Computed values

With r²SCAN, we obtain for Zr3Co8Ni intermetallic [No. 8] a density of states within about 0.4 eV of the Fermi level of 1.010 states/eV per atom, a spin polarisation near the Fermi level of -48.24 % and a largest spin moment on one atom of 1.762 μB.

With LAK, we obtain for the neutral C_i defect in ZrNbGe2Sb2 [No. 99] (supercell of 24 atoms) a density of states within about 0.4 eV of the Fermi level of 0.299 states/eV per atom.